First-principles data

Task: estimate the scalar-relativistic LDA result for an isolated Co⁰–W⁰ atom pair (CM-frame energies, classical scattering off the repulsive wall of the lowest electronic state found) (remark: not checked against measurements).
Answer: momentum-transfer cross section at 100 eV 3.84 Å², momentum-transfer cross section at 300 eV 2.59 Å², momentum-transfer cross section at 1000 eV 1.54 Å² and momentum-transfer cross section at 3000 eV 0.865 Å²

Q: What does DFT-r2SCAN give for an O atom (bonded to 3 In; 1.68 Å from the defect) at an O vacancy holding two H (charge +2; as one H on metal and a hydroxyl; the missing O was bonded to 2 In, 1 Ga and 1 Zn; nearest metals In at 2.1 Å, Zn at 2.2 Å, In at 2.2 Å, Ga at 2.4 Å and Ga at 3.7 Å) in amorphous In-Ga-Zn oxide (In:Ga:Zn = 10:1:1) (remark: such values missed their lab check; a learned potential made the glass)?
A: The oxygen-17 quadrupolar coupling C_Q is 5.12 MHz and the EFG tensor asymmetry is 0.39.

Task: estimate the r²SCAN on r²SCAN+rVV10 geometries result for an F atom (bonded to Mo, and to Al of the surface; F-Mo 2.09 Å, F-surface Al 1.85 Å; one of 2 alike) of intact adsorbed MoF6 on bare RuAl(110) (coverage 1.00 per nm²) (remark: partly dissociated, with a bond stretched by over 18%; at best metastable, as a reacted form is lower).
Answer: ground-state partial charge on F from Bader analysis -0.79 e, Bader atomic charge q(F) in the core-hole final state, hole charge counted -0.09 e and Bader electrons gained by the adsorbate upon core-hole creation (overestimates the charge transfer) 0.54

Task: estimate the DFT-r2SCAN result for the Al vacancy at the superlattice intrinsic stacking fault on (111) in Al3Sc (space group Pm-3m) (with a shift of 1/3[-1-12]) (remark: not checked against measurements; the reference site may not be converged).
Answer: ΔE_seg (site adjacent to the fault plane, nearest position, negative = segregation favored) -0.248 eV

Q: What does harmonic free energies on r²SCAN+rVV10//rev-vdW-DF2 give for the NO-covered Si-terminated HfSi(210) surface (cell axes b < c < a) (A = 1.07 nm²) (remark: not checked against measurements; rough, and ignores reactions; a lower bound, as no denser layer was counted)?
A: The θeq(200 °C, 10 Pa NO) is 9.4 per nm², the θeq(300 °C, 10 Pa NO) is 9.4 per nm² and the θeq(400 °C, 10 Pa NO) is 7.5 per nm².

Q: What does PBEsol ΔSCF on r²SCAN+rVV10 geometries give for InP(100)-(2×2), ending in P dimers with one H each (remark: its lab check passed, but had no case like this; its calibration, in a metal, may not carry over)?
A: The bulk-like In 3d5/2 binding energy at about 6 Å depth (vacuum-level reference, calibrated using one measured line) is 448.87 eV.

Task: estimate the r²SCAN on HSE06 geometries result for an Al substitutional complexed with a B substitutional in diamond cubic Si (charge -1, spin 1/2, about C3v symmetry, nucleus: Si with 4 Si at 2.36 to 2.37 Å, 6.11 Å from the atom with the most spin, mean of 3 alike) (remark: probably depends on the cell's size).
Answer: Voronoi spin population of the atom 0.017 electrons

Q: What does scalar-relativistic r²SCAN give for an isolated Be⁰–Ta⁰ atom pair (most stable electronic state found)?
A: The highest occupied molecular orbital (HOMO) energy at r = 0.15 Å is -5.31 eV, the highest occupied molecular orbital (HOMO) energy at r = 0.2 Å is -5.31 eV, the highest occupied molecular orbital (HOMO) energy at r = 0.25 Å is -5.13 eV, the highest occupied molecular orbital (HOMO) energy at r = 0.3 Å is -4.76 eV, the highest occupied molecular orbital (HOMO) energy at r = 0.35 Å is -5.77 eV and the highest occupied molecular orbital (HOMO) energy at r = 0.4 Å is -5.64 eV.

Task: estimate the B2GP-PLYP-D3(BJ)//ωB97X-D3(BJ) result for the gas-phase electron-impact dissociative ionization NH2Cl + e⁻ → H⁺ + NHCl + 2e⁻ (remark: not checked against measurements).
Answer: thermodynamic threshold (T = 0 K) 17.38 eV

Task: estimate the transition-state theory on optB88-vdW//r²SCAN+rVV10 result for the reaction [C2H3O2]* + Ru(tmm)(CO)3 → [C2H3O2]Ru(tmm)(CO)2* + CO (Ru(tmm)(CO)3 = tricarbonyl(trimethylenemethane)ruthenium) at a full inhibitor layer of acetic acid (bound by AcOH → C2H3O2* + ½ H2; 7.4 per nm²) on clean W(110) (1.48 nm² periodic slab, gas held at 10 Pa) (remark: not checked against measurements; an unconfirmed saddle; with estimated vibrations).
Answer: Arrhenius activation energy Ea with the adsorbed state as initial state, T = 250 °C 1.42 eV, decadic logarithm of the rate coefficient in s⁻¹ for reaction out of the adsorbed state at 250 °C -3.4, log10(k_rev/s⁻¹) at 250 °C 6.2 and log10 of the reaction probability at 250 °C -17.4

Task: estimate the DFT-r2SCAN result for an O atom (bonded to 5 In; 3.56 Å from the defect) at interstitial H (charge +1; as a hydroxyl; nearest metals Zn at 2.3 Å, In at 2.6 Å, In at 2.6 Å, Zn at 2.6 Å and In at 2.9 Å) in amorphous indium zinc oxide with an atomic In:Zn ratio of 2:1 (remark: not checked against measurements; a learned potential made the glass; without the cell's charged background, about 0.2 eV higher per unit of positive charge; with the core hole its sign may differ).
Answer: initial-state O 1s binding energy relative to the average for oxygen in the defect-free film -0.13 eV and initial-state contribution to the O 1s binding energy shift, referenced to the same atom with no defect present -0.09 eV

Q: What does DFT-HSE06 give for polar orthorhombic (Pca21) HfO2 with Tm on 12.5% of the cation sites and compensating vacancies on 3.12% of the O sites (stress-free, one quasi-random Hf28Tm4O62 cell, single domain, axis 1 the long one and 3 along the polarization as counted from fluorite) (remark: not checked against measurements)?
A: The elastic stiffness C11 is 333 GPa, the elastic stiffness C22 is 392 GPa, the elastic stiffness C33 is 396 GPa, the elastic stiffness C23 is 131 GPa, the elastic stiffness C13 is 103 GPa and the elastic stiffness C12 is 137 GPa.

Q: What does r²SCAN ΔSCF on r²SCAN+rVV10 geometries give for a surface Ta atom (bonded to 5 N, and to N of the adsorbate; 0.6 Å below the adsorbate-free surface's top heavy atom) beside reacted N2O (split into N2 (on Ta) and O (on Ta)) on clean, distorted cubic TaN(100) surface (adsorption density 0.65 nm⁻²) (remark: its lab check passed, but had no case like this; the thin slab distorts; the surface is metastable, as it has a lower form; the slab is probably too thin, so it may be 0.4 eV off; its calibration, in a metal, may not carry over; other products may be lower)?
A: The Ta 4f7/2 core-level binding energy relative to EF (calibrated against one experimental peak) is 23.81 eV.

Q: What does harmonic transition-state theory on r²SCAN+rVV10//rev-vdW-DF2 give for dissociation of adsorbed HCN into CN* and H* on Si-terminated t-MoSi2(112) (tetragonal) (remark: the same calculation in rev-vdW-DF2 missed its lab check on barriers; the surface itself rearranges)?
A: The log10(k1/s⁻¹), forward step, T = 200 °C is 0.8, the log10(k1/s⁻¹), forward step, T = 300 °C is 3.0 and the log10(k1/s⁻¹), forward step, T = 400 °C is 4.6.

Task: estimate the ωB97M-V/SMD//B3LYP-D4 result for the aqueous GaF2(H2O)-OGa(OH)2(H2O) + HF2⁻ reaction (Ga–O cleavage, Ga2O3 cluster model) (3 additional explicit water molecules, 1 M etchant, pathway in which the metal first binds the incoming group) (remark: this method missed its lab check; includes the metal's uptake of water; the metal may hold too few waters; forms with a further bridge, which can be much lower, were left out).
Answer: relative electronic energy of the pre-reactive complex (separated reactants set to zero) -85.9 kJ mol⁻¹, electronic energy of TS1 (Ga–F bond formation and H transfer) relative to the separated reactants -78.1 kJ mol⁻¹, ΔE_elec(separated reactants → IM1, bond unbroken, new metal-bound group other than H2O) -129.4 kJ mol⁻¹, ΔE‡_elec (separated reactants → TS2, Ga–F bond formation) -101.9 kJ mol⁻¹, electronic energy of the second intermediate (bond intact, new non-water ligand on the metal) relative to separated reactants -149.7 kJ mol⁻¹ and E_elec(TS3, Ga–O cleavage) − ΣE_elec(isolated reactants) -109.1 kJ mol⁻¹

Task: estimate the DFT-r2SCAN result for an O atom (bonded to 1 In and 2 Ga; 3.99 Å from the defect) at interstitial H (charge -1; as H on metal; nearest metals Ga at 1.5 Å, Ga at 2.1 Å, In at 2.8 Å, Ga at 2.8 Å and In at 2.9 Å) in amorphous indium gallium oxide with an atomic In:Ga ratio of 1:2 (remark: such values missed their lab check; a learned potential made the glass; usually not the lowest form at this charge).
Answer: oxygen-17 quadrupolar coupling C_Q -3.42 MHz and EFG tensor asymmetry 0.69

Q: What does HSE06 on r²SCAN geometries give for a Zn atom (bonded to 4 O; 3.75 Å from the defect) at an O vacancy (charge +2; the missing O was bonded to 3 Ga; nearest metals Ga at 2.3 Å, Ga at 2.6 Å, Ga at 2.8 Å, Ga at 2.8 Å and Zn at 2.9 Å) in amorphous In-Ga-Zn oxide (In:Ga:Zn = 1:3:2) (remark: such values missed their lab check; a learned potential made the glass)?
A: The ⁶⁷Zn C_Q is 17.1 MHz.

Q: What does r²SCAN+rVV10 give for wurtzite-structure AlN with 4.17% of its cation sites occupied by Cr (unstressed, one Al46Cr2N48 SQS, uniform polarity inversion across the flat-layer hexagonal state) (remark: this method missed its lab check; real films switch at far lower fields)?
A: The forward intrinsic coercive field (maximum-slope estimate from the switching path) is 27.8 MV/cm and the backward intrinsic coercive field (maximum-slope estimate from the switching path) is 27.6 MV/cm.

Q: What does HSE06 on r²SCAN geometries give for a Ga atom (bonded to 6 O; 3.77 Å from the defect) at interstitial H (charge -1; as H on metal; nearest metals Ga at 1.6 Å, Ga at 2.1 Å, Ga at 2.8 Å, Ga at 2.8 Å and Ga at 3.5 Å) in am-Ga2O3 (remark: such values missed their lab check; a learned potential made the glass; usually not the lowest form at this charge; the sign means little, as η is near 1)?
A: The ⁷¹Ga quadrupole coupling C_Q (eQV_zz/h) is -18.8 MHz.

Q: What does HSE06 + one-dimensional multiphonon theory give for S on the N site in β-Si3N4 (space group #176) (N site surrounded by 3 Si atoms averaging 1.73 Å away, m_tot(q = 0) = 1 μB, m_tot(q = -1) = 0 μB) (remark: one charge is never the lowest (negative U); from an extrapolated curve; other routes probably dominate; such values missed their lab check badly, and real capture can be far faster)?
A: The hole trapping cross-section at 300 K, direct multiphonon mechanism, trap charge -1 before capture is 4.7e-23 cm², the hole trapping cross-section at 150 K, direct multiphonon mechanism, trap charge -1 before capture is 1.9e-23 cm², the hole trapping cross-section at 450 K, direct multiphonon mechanism, trap charge -1 before capture is 2.4e-22 cm², the Cp (300 K, direct multiphonon capture, defect charge q = -1 before capture) is 5.5e-16 cm³/s and the Ea of the hole-capture cross-section σp(T) around 300 K (initial charge state q = -1) is 0.08 eV.

Task: estimate the HSE06 ΔSCF on r²SCAN+rVV10 geometries result for a C atom (bonded to 2 H, O and C; one of 4 alike) of intact adsorbed Ti(OEt)4 on low-cristobalite SiO2 (101) facet terminated by single silanols at 4.9/nm² (adsorption density 0.61 nm⁻²) (remark: not checked against measurements).
Answer: core-level C 1s binding-energy shift (relative to C bonded to 2 H, O and C in gaseous Ti(OEt)4) -0.47 eV

Q: What does dielectric-dependent range-separated hybrid r²SCAN give for O on Se's site in free-standing monolayer PdSe2 (pentagonal)?
A: The ground-state charge for electron chemical potential at midgap is 0.00 e, the largest stable q (signed) is 0.00 e and the lower limit of the stable charge-state range is -1 e.

Q: What does optB88-vdW//r²SCAN+rVV10 give for the reaction SiMe3(NMe2) → C5H14NSi* + H* (by C-H scission; SiMe3(NMe2) = (dimethylamino)trimethylsilane) on bare C54-TiSi2(001) slab (supercell area of 1.57 nm²) (remark: not checked against measurements; other bonds change too; the slab has a lower form)?
A: The reaction energy with the products still adsorbed, referenced to the separated reactants is -0.47 eV.

Q: What does HSE06-D3(BJ)//r²SCAN+rVV10 give for AsH3 adsorbed on dimerized (100) face of Si0.5Ge0.5 (2×1 reconstruction, every dimer atom singly H-terminated) (supercell area of 1.22 nm²) (remark: not checked against measurements; one random arrangement of the alloy)?
A: The E_ads of the molecule (negative = bound) is -0.36 eV.

Q: What does DFT-PBEsol give for the Si adatom on the Si/V-terminated (0001) surface of C40 VSi2 (without surface reconstruction) (remark: not checked against measurements; uses lower magnetic states in which it wasn't relaxed; this ideal face wouldn't be stable in equilibrium)?
A: The ΔEf^eff vs. stoichiometric bulk at 300 °C is 0.28 eV.

Task: estimate the harmonic transition-state theory on r²SCAN+rVV10//rev-vdW-DF2 result for the reaction Mo((CH3)3CN)(NH3)* → Mo((CH3)3CN)* + NH3* on Mo/N-terminated β-Mo2N(001) (remark: the same calculation in rev-vdW-DF2 missed its lab check on barriers).
Answer: log10(k1/s⁻¹), forward step, T = 200 °C 5.8, log10(k1/s⁻¹), forward step, T = 300 °C 7.1 and log10(k1/s⁻¹), forward step, T = 400 °C 8.0

Task: estimate the PBE0-D3(BJ) on r²SCAN+rVV10 geometries result for the reaction Si-O + H2 → Si-H + H-O of one molecule with one Si-O bond in Si30C10O55H30 supercell representing OSG (SiCOH) with 1 terminal methyl per 3 Si (for cleavage of one 1.63 Å bond selected for a low transition-state energy, where the attacked Si has 4 O neighbors and the departing O has 2 Si neighbors, with an Si–O–Si angle of 126°) (remark: the same calculation in r2SCAN+rVV10 missed its lab check on reaction energies; the glass is a bond-switching model).
Answer: ΔEr with respect to the isolated gas molecule and the empty glass host (exothermic if < 0) 0.85 eV

Q: What does RPBE//rev-vdW-DF2 give for chlorine transfer from adsorbed SiCl3OCH(CH2N(CH3)2)(CH3) to the Si-terminated (111) face of NiSi2 (forming SiCl2OCH(CH2N(CH3)2)(CH3)* + Cl*) (remark: not checked against measurements)?
A: The reaction energy for separately adsorbed reactants and products is -0.40 eV.

Q: What does DFT (LDA) give for wurtzite-structure AlN with 41.7% of its cation sites occupied by Sc ((0001) thin film under +1% biaxial strain, one quasirandom Al28Sc20N48 supercell) (remark: not checked against measurements)?
A: The clamped static relative permittivity perpendicular to the c axis is 10.32 and the low-frequency dielectric constant for E ∥ c, clamped cell is 18.20.

Task: estimate the B2GP-PLYP-D3(BJ)//ωB97X-D3(BJ) result for the gas-phase EI fragmentation WO2Br2 + e⁻ → [WOBr2]⁺ + O + 2e⁻ (remark: not checked against measurements).
Answer: thermodynamic threshold (T = 0 K) 15.63 eV

Q: What does r²SCAN-D4/SMD//B3LYP-D4 with 12 explicit outer waters give for the aqueous equilibrium [PtCl(H2O)3]⁺ ⇌ [PtCl(OH)(H2O)2] + H⁺ (remark: the same calculation in ωB97M-V/SMD missed its lab check; the method's mean absolute error on like measurements is 2.6 log units)?
A: The acid ionization constant (pK_a) at 25 °C is 4.4.

Task: estimate the rev-vdW-DF2 on r²SCAN+rVV10 geometries result for one HF molecule on free-standing graphene with a divacancy whose 4 rim atoms are replaced by O (remark: r2SCAN+rVV10 missed its lab check on the few such cases measured; partly strain, at r2SCAN+rVV10's lattice constant).
Answer: relative energy of the membrane-crossing TS (free gas + sheet = 0) 3.06 eV and Ea for membrane permeation (from the physisorbed state) 3.37 eV